## a parallel bilayer of H-MoTe2 in AbA AbA stacking, at -1% biaxial strain, sites lettered from the bottom, anions in capitals
optB86b-vdW results
remark: not checked against measurements; sensitive to the choice of valence shells
stacking energy relative to AbA BcB: 86.32 meV per unit cell
vdW gap d_vdW (atomic plane to atomic plane): 4.174 Å

## a bilayer of H-MoSTe (S-Mo-Te from the bottom) on WSe2 with its upper layer shifted 5/12 of the cell's long diagonal from AbA AbA stacking, sites lettered from the bottom, anions in capitals, strained to a common lattice, AbA BcB is at 1/3
r2SCAN+rVV10 results
remark: not checked against measurements
stacking energy relative to AbA BcB: 10.88 meV per unit cell
vdW gap d_vdW (atomic plane to atomic plane): 3.176 Å
potential step (top vacuum minus bottom vacuum): 1370.1 mV

## a parallel bilayer of MoS2 midway between AbA BcB and AbA CaC stacking, sites lettered from the bottom, anions in capitals
RPA@PBEsol on r2SCAN+rVV10 geometries results
remark: not checked against measurements; sensitive to the layer spacing, which this method didn't relax
stacking energy relative to AbA BcB: 13.30 meV per unit cell

## bilayer of MoSSe (Se-Mo-S from the bottom) on WSe2 with its upper layer shifted 1/6 of the cell's long diagonal from AbA AbA stacking, sites lettered from the bottom, anions in capitals, strained to a common lattice, AbA BcB is at 1/3
r2SCAN+rVV10 results
remark: not checked against measurements
stacking energy relative to AbA BcB: 41.84 meV per unit cell
vdW gap d_vdW (atomic plane to atomic plane): 3.632 Å
potential step (top vacuum minus bottom vacuum): -754.4 mV

## bilayer of WSSe (Se-W-S from the bottom) on MoSSe (Se-Mo-S from the bottom) in AbA AbA stacking, stacking written from the bottom layer up, anion sites capitalized, lattice mismatch fully accommodated by strain
rev-vdW-DF2 results
remark: not checked against measurements; sensitive to the choice of valence shells
stacking energy relative to AbA BcB: 68.19 meV per unit cell
vdW gap d_vdW (atomic plane to atomic plane): 3.701 Å